O at the Σ = 9 (221)[1-10] symmetric tilt grain boundary in bcc Mo, 1.12 solute atoms per nm²; DFT-PBEsol (remark: the same calculation in r2SCAN missed its lab check); E$_{seg}$ at the most stable site (reference: most stable site in bulk Mo, negative = bound): -2.80 eV
amorphous In-Ga-Zn oxide (In:Ga:Zn = 1:1:4), Zn atom (bonded to 4 O at 1.95 to 2.05 Å), defect-free, quenched sample 1; r2SCAN with semicore states (remark: such values missed their lab check; a learned potential made the glass); QCC C_Q for Zn-67: 19.2 MHz
W at the coincidence interface of Mo(110) with N-terminated TiN(111), one solute atom per 0.98 nm², matched at 14:13 surface cells, rotated by 0.8°, TiN strained by 0.2% and -2.7%; DFT-r2SCAN (remark: not checked against measurements; an idealized interface, with no sites tried inside the TiN; the fracture surfaces are metastable); surface segregation energy E$_{seg}$^surf relative to substitution in bulk Mo, solute on the TiN fracture surface (negative if bound): -0.63 eV
a-InGaZnO (In:Ga:Zn = 2:1:1), In atom (bonded to 6 O; 3.87 Å from the defect) (the lower in coupling of 2 such) at an O vacancy holding two H (charge 0; as two H on metals; the missing O was bonded to 2 In and 2 Zn; nearest metals Zn at 2.0 Å, In at 2.1 Å, In at 2.2 Å, Zn at 2.5 Å and Zn at 3.4 Å); DFT-r2SCAN (remark: such values missed their lab check, which had only other elements; a learned potential made the glass); ¹¹⁵In quadrupolar coupling constant C_Q: -84 MHz; asymmetry parameter of the nuclear quadrupole interaction: 0.21
elementary step SiCl$_{3}$I* → SiCl$_{2}$I* + Cl* at the Co/Si-terminated (100) surface of CoSi; optB88-vdW//rev-vdW-DF2 (remark: not checked against measurements); energy of reaction with all species adsorbed separately: -1.37 eV
cyclo[CH$_{2}$CH$_{2}$CH$_{2}$CH$_{2}$CHCH]* → cyclo[CH$_{2}$CH$_{2}$CH$_{2}$CHCHCH]* + H* on the Al-terminated (110) surface of Al$_{3}$Ti; harmonic transition-state theory on r2SCAN+rVV10//rev-vdW-DF2 (remark: the same calculation in rev-vdW-DF2 missed its lab check on barriers; a lower minimum than the products' lies just after the saddle); log10 of the reverse rate coefficient in s⁻¹ per surface site at 300 °C, for unit coverages of the reacting species: 4.9
bare, unpassivated (110) RuAl, S atom (bonded to 2 H, and to 2 Ru of the surface) of intact adsorbed H2S, coverage 1.00 per nm²; RPBE ΔSCF on r2SCAN+rVV10 geometries (remark: not checked against measurements; at best metastable, as a reacted form is lower); S 2p3/2 CLS relative to S coordinated to 2 H in an isolated H$_{2}$S molecule, with the pre-adsorption surface work function added: -1.39 eV
isolated neutral Ne–P atom pair, lowest electronic state found, head-on collision, by centre-of-mass energy; scalar-relativistic PBE0 (remark: not checked against measurements); closest-approach distance at 1 eV: 2.137 Å; closest-approach distance at 3 eV: 1.759 Å; closest-approach distance at 10 eV: 1.281 Å; closest-approach distance at 30 eV: 1.014 Å; closest-approach distance at 100 eV: 0.773 Å; closest-approach distance at 300 eV: 0.571 Å